Q: What does DFT-PBEsol give for rhombohedral Y2Ir3Ga (space group R-3m)?
A: The E_f is -0.83 eV per atom.

Task: estimate the RPA@r²SCAN result for cubic TiIrRhZn (space group F-43m).
Answer: E_f -0.79 eV per atom

Task: estimate the rev-vdW-DF2 result for monoclinic Ga2Bi2SeS (space group P2/m) (2/2 SL).
Answer: E_f -0.35 eV per atom

Q: What does PET-OMat-S (machine-learned potential) give for orthorhombic Ir4SiGe (space group Pmc21) (1/1 SL)?
A: The E_f is -0.28 eV per atom.

Task: estimate the r²SCAN+D3(BJ)-ATM result for tetragonal CeSnO4 (space group P4/nmm) (2/2 SL).
Answer: E_f -2.61 eV per atom

Task: estimate the TM result for monoclinic Pb3SnSeSTe2 (space group Cm) (1/1 SL) (remark: doubtful: it includes the strain energy of another functional's geometry).
Answer: E_f -0.43 eV per atom

Q: What does vdW-DF give for V2InC (space group P63/mmc) (remark: doubtful: it includes the strain energy of another functional's geometry)?
A: The E_f is -0.32 eV per atom.

Q: What does DFT-HSE06 give for tetragonal MoWB2O8 (space group P-4) (1/1 SL) (remark: doubtful: it includes the strain energy of another functional's geometry)?
A: The E_f is -2.00 eV per atom.

Q: What does MACE-MPA-0 (machine-learned potential) give for CrFe2Ru (space group I-4m2)?
A: The E_f is 0.10 eV per atom.

Task: estimate the DFT-r2SCAN result for hexagonal Cs2Zn2AsP (space group P-6m2) (1/1 SL).
Answer: E_f -0.55 eV per atom

Q: What does PET-OMAD-S (machine-learned potential) give for trigonal Ir2In3 (space group P-3m1)?
A: The E_f is -0.12 eV per atom.

Q: What does BEEF-vdW give for trigonal LaAgCdP2 (space group P3m1)?
A: The E_f is -0.70 eV per atom.